Simulation summary

Task: estimate the r²SCAN result for IrB in P-6m2.
Answer: N_5d(EF) of Ir in states/(eV·Ir atom) 0.63 and N_2p(EF) of B in states/(eV·B atom) 0.11

Q: What does r²SCAN+rVV10 give for Ba3SnN in P63/mmc, no. 194?
A: The N_5d(EF) of Ba in states/(eV·Ba atom) is 0.28, the N_5s(EF) of Sn in states/(eV·Sn atom) is 0.010, the N_5p(EF) of Sn in states/(eV·Sn atom) is 1.92 and the N_2p(EF) of N in states/(eV·N atom) is 0.25.

Q: What does r²SCAN give for Sr3Mg3Zn8 in Immm, no. 71?
A: The N_4d(EF) of Sr in states/(eV·Sr atom) is 0.79 and the N_3d(EF) of Zn in states/(eV·Zn atom) is 0.005.

Task: estimate the r²SCAN result for MgNi2P2 in I4/mmm, no. 139.
Answer: N_3d(EF) of Ni in states/(eV·Ni atom) 0.54 and N_3p(EF) of P in states/(eV·P atom) 0.34

Q: What does r²SCAN give for YTa2Ga4 in I4/mmm, no. 139?
A: The N_4d(EF) of Y in states/(eV·Y atom) is 0.43, the N_5d(EF) of Ta in states/(eV·Ta atom) is 0.71, the N_4s(EF) of Ga in states/(eV·Ga atom) is 0.013 and the N_4p(EF) of Ga in states/(eV·Ga atom) is 0.12.

Q: What does r²SCAN+rVV10 give for ordered MoTe0.5SeS0.5 in P3m1, no. 156?
A: The N_4d(EF) of Mo in states/(eV·Mo atom) is 0.068, the N_5s(EF) of Te in states/(eV·Te atom) is 0.00, the N_5p(EF) of Te in states/(eV·Te atom) is 0.21, the N_4p(EF) of Se in states/(eV·Se atom) is 0.00 and the N_3p(EF) of S in states/(eV·S atom) is 0.012.

Task: estimate the r²SCAN result for Ti2CuGa3 in Cm, no. 8.
Answer: N_3d(EF) of Ti in states/(eV·Ti atom) 0.79, N_3d(EF) of Cu in states/(eV·Cu atom) 0.094, N_4s(EF) of Ga in states/(eV·Ga atom) 0.010 and N_4p(EF) of Ga in states/(eV·Ga atom) 0.087

Q: What does r²SCAN+rVV10 give for Sc3In2Se6 in C2/m, no. 12?
A: The N_3d(EF) of Sc in states/(eV·Sc atom) is 0.24, the N_5s(EF) of In in states/(eV·In atom) is 0.61, the N_5p(EF) of In in states/(eV·In atom) is 0.013 and the N_4p(EF) of Se in states/(eV·Se atom) is 0.19.

Q: What does r²SCAN give for CuAg2Zn5 in I4/mmm, no. 139?
A: The N_3d(EF) of Cu in states/(eV·Cu atom) is 0.058, the N_4d(EF) of Ag in states/(eV·Ag atom) is 0.030 and the N_3d(EF) of Zn in states/(eV·Zn atom) is 0.005.

Q: What does r²SCAN give for MgRuAl11 in C2/m?
A: The N_4d(EF) of Ru in states/(eV·Ru atom) is 0.62 and the N_3p(EF) of Al in states/(eV·Al atom) is 0.25.

Q: What does r²SCAN give for ScCo2P2 in I4/mmm, no. 139?
A: The N_3d(EF) of Sc in states/(eV·Sc atom) is 0.37, the N_3d(EF) of Co in states/(eV·Co atom) is 0.43 and the N_3p(EF) of P in states/(eV·P atom) is 0.12.

Task: estimate the r²SCAN result for CaAu2GaGe in P4/nmm.
Answer: N_3d(EF) of Ca in states/(eV·Ca atom) 0.39, N_5d(EF) of Au in states/(eV·Au atom) 0.13, N_4s(EF) of Ga in states/(eV·Ga atom) 0.055, N_4p(EF) of Ga in states/(eV·Ga atom) 0.44, N_4s(EF) of Ge in states/(eV·Ge atom) 0.047 and N_4p(EF) of Ge in states/(eV·Ge atom) 0.63